Relaxed structures from a DFT study of Li on Ga's site next to Ti on Ga's site in Ga2O3 (C2/m); on the Ga site with 4 O at a mean 1.84 Å and the Ga site with 6 O at a mean 2.00 Å

They can include metastable forms, forms that only their symmetry keeps from distorting, and reference structures, such as a clean host or a free molecule. Many lattices were held, and may come from another functional. Learned potentials proposed many of the starting structures, and made any amorphous part.

A supercell with the defect (66 Ga, 1 Li, 102 O and 1 Ti atoms, net moment 1 μB), relaxed in HSE06:
170
Lattice="-3.3507 -4.5598 -11.2842 -1.3888 -12.1593 5.641 -10.8679 6.0797 -5.6454" pbc="T T T"
Ga -13.52 1.519 -15.266
O -13.063 -4.563 -13.489
O -13.07 -1.514 -13.494
O -13.063 1.525 -13.493
Ga -10.174 0.001 -12.955
Ga -10.178 -3.035 -12.949
O -9.19 -1.516 -12.654
O -9.189 -4.552 -12.648
Ga -13.404 -6.09 -12.351
Ga -13.391 -3.038 -12.339
Ga -13.406 0.009 -12.336
O -11.511 -6.069 -11.669
O -11.516 0 -11.657
O -5.394 -4.565 -11.636
O -11.515 -3.036 -11.65
O -13.563 -7.592 -10.923
O -7.448 -6.086 -10.912
O -13.559 -4.556 -10.902
O -7.439 -3.04 -10.922
O -13.559 -1.531 -10.913
Ga -11.686 -7.613 -10.267
Ga -11.67 -1.507 -10.264
Ga -11.682 -10.644 -10.246
Ga -5.552 -6.084 -10.236
Ga -5.552 -3.043 -10.233
Ga -11.685 1.531 -10.238
Ti -11.687 -4.614 -10.106
O -3.637 -6.08 -9.917
O -9.755 -4.562 -9.919
O -9.77 -1.531 -9.912
O -9.768 1.514 -9.928
O -9.793 -7.597 -9.848
Ga -8.782 -9.121 -9.622
Ga -8.764 -6.094 -9.598
Ga -8.753 -3.031 -9.611
Ga -8.786 -0.005 -9.624
O -12.032 -12.154 -9.085
O -12.014 -9.105 -9.081
O -5.882 -7.609 -9.079
O -11.993 -6.046 -9.139
O -5.901 -4.567 -9.08
O -11.989 -3.074 -9.061
O -5.887 -1.518 -9.082
O -12.015 -0.005 -9.088
O -11.988 3.062 -9.095
O -8.334 -12.151 -7.851
O -8.271 -3.028 -7.856
O -8.323 0.003 -7.854
O -8.346 -9.108 -7.842
O -8.29 -6.105 -7.841
Ga -5.431 -10.646 -7.307
Ga -11.628 -9.137 -7.305
Ga -5.407 -7.606 -7.31
Ga -5.463 -4.565 -7.301
Ga -5.428 -1.513 -7.304
Ga -11.565 -0.013 -7.309
Ga -11.565 3.039 -7.314
Li -11.633 -6.003 -7.22
Ga -11.509 -3.097 -7.234
O -4.444 -12.166 -7.016
O -10.59 -10.629 -7.024
O -4.432 -9.131 -7.013
O -4.447 -6.074 -7.014
O -10.52 -4.558 -7.014
O -4.469 -3.051 -7.018
O -10.569 -1.522 -7.027
O -10.582 1.515 -7.024
O -10.569 4.555 -7.024
O -10.577 -7.616 -6.915
Ga -8.664 -13.676 -6.696
Ga -8.672 -10.637 -6.688
Ga -8.583 -7.594 -6.658
Ga -8.705 -4.56 -6.701
Ga -2.568 -3.036 -6.683
Ga -8.66 -1.522 -6.693
Ga -8.67 1.519 -6.698
O -6.779 -13.68 -6.013
O -6.773 -10.645 -6.012
O -12.932 -9.133 -6.013
O -6.737 -7.615 -6.001
O -6.793 -4.564 -6.001
O -6.77 -1.505 -6.007
O -6.777 1.528 -6.014
O -12.987 -6.081 -5.917
O -8.834 -12.159 -5.281
O -8.806 -9.132 -5.277
O -8.798 -6.106 -5.274
O -2.707 -4.571 -5.273
O -8.818 -3.014 -5.268
O -2.748 -1.569 -5.274
O -8.829 0.009 -5.283
O -8.83 3.042 -5.289
Ga -6.942 -12.164 -4.602
Ga -6.927 -9.129 -4.585
Ga -13.105 -7.554 -4.632
Ga -6.934 -6.072 -4.584
Ga -6.951 -3.039 -4.6
Ga -6.943 0.004 -4.602
Ga -6.946 3.04 -4.601
O -11.117 -7.613 -4.461
O -5.031 -15.204 -4.272
O -5.028 -12.166 -4.286
O -5.023 -9.117 -4.278
O -5.027 -6.079 -4.268
O -11.162 -4.558 -4.253
O -5.049 -3.047 -4.255
O -11.156 -1.519 -4.272
O -5.039 0.008 -4.26
O -11.152 1.519 -4.272
Ga -4.044 -13.685 -3.981
Ga -4.064 -10.644 -3.975
Ga -10.165 -9.13 -4
Ga -4.04 -7.597 -3.976
Ga -10.175 -6.076 -4.028
Ga -4.046 -4.557 -3.977
Ga -10.171 -3.042 -3.989
Ga -4.066 -1.521 -3.976
Ga -10.166 -0.002 -3.985
Ga -10.167 3.04 -3.987
O -7.267 -10.647 -3.434
O -7.271 -7.603 -3.438
O -7.289 -4.558 -3.43
O -7.279 -1.514 -3.439
O -7.291 1.525 -3.438
O -3.592 -13.691 -2.212
O -3.584 -10.631 -2.215
O -9.731 -9.115 -2.226
O -3.584 -7.599 -2.205
O -9.74 -6.095 -2.238
O -3.587 -4.556 -2.203
O -9.709 -3.047 -2.212
O -3.606 -1.522 -2.2
O -3.594 1.524 -2.204
Ga -6.806 -10.646 -1.656
Ga -6.821 -7.599 -1.664
Ga -6.821 -4.558 -1.664
Ga -6.815 -1.512 -1.674
O -5.814 -12.162 -1.371
O -5.837 -9.115 -1.375
O -5.837 -6.077 -1.371
O -11.966 -4.559 -1.353
O -5.847 -3.037 -1.34
Ga -10.054 -7.601 -1.058
Ga -10.06 -4.571 -1.071
Ga -3.926 0.003 -1.051
Ga -3.877 -12.157 -1.048
Ga -3.922 -9.123 -1.04
Ga -3.923 -6.083 -1.046
Ga -3.928 -3.039 -1.042
O -2.041 -9.106 -0.36
O -8.17 -7.593 -0.374
O -2.037 -6.074 -0.365
O -8.169 -4.562 -0.369
O -2.036 -3.037 -0.367
O -4.125 -10.594 0.365
O -4.094 -7.585 0.364
O -10.216 -6.074 0.357
O -4.094 -4.553 0.37
Ga -2.212 -10.68 1.024
Ga -2.202 -7.616 1.047
Ga -2.195 -4.568 1.043
O -6.434 -9.107 1.379
O -6.424 -6.075 1.37
Ga -5.44 -10.628 1.661
Ga -5.432 -7.596 1.657
O -2.541 -9.134 2.2
O -2.541 -6.084 2.204
O -2.555 -12.17 2.252
Ga -2.083 -12.161 4.003
Ga -2.087 -9.126 3.97
